At the r2SCAN+rVV10 with HSE06 band edges level, Fm-3m BaO(100) on a Pnma SrH2(001) substrate shows a hole barrier from BaO into SrH2 of 0.237 eV and an electron barrier from SrH2 into BaO of -0.747 eV. At the r2SCAN+rVV10 level, Fm-3m CaS(100) on top of P63/mmc Na3P(10-11) shows a W_sep of 0.534 J/m2, a minimum atom–atom distance between film and substrate of 2.67 angstrom and an interfacial dipole of 0.905 eV. At the HSE06 with r2SCAN's spin-orbit shift level, PtSTe on WTeS shows a calculated E_g(WTeS) of 1.65 eV and a calculated E_g(PtSTe) of 1.23 eV. According to r2SCAN+rVV10, Pmmn CuTe(001) on top of Fm-3m TaN(100) has a W_sep of 1.13 J/m2, a minimum atom–atom distance between film and substrate of 2.95 angstrom and a contact potential of 1.50 eV. At the r2SCAN+rVV10 level, Au3Ca2La (Cmmm) shows an adhesion energy per unit area on MgO(001) at the r²SCAN+rVV10 level of 0.67 J/m2. According to r2SCAN, LaRu2Ge2 (I4/mmm) has a ΔE_f of -0.74 eV per atom. According to r2SCAN+rVV10, F-43m ErAuSn(110) on top of P-4m2 Ga2AsP(100) [zincblende (110)], fit 2 has a W_sep of 1.51 J/m2, a minimum atom–atom distance between film and substrate of 2.55 angstrom and an interfacial dipole of -0.588 eV. At the r2SCAN level, Si(001) with a WSi2 overlayer, with interfacial Sn shows an interfacial energy of 1.72 J/m2.